DFT results

[GGA-PBE] PbCdS2 [R-3m]: computed band gap = 0.93 eV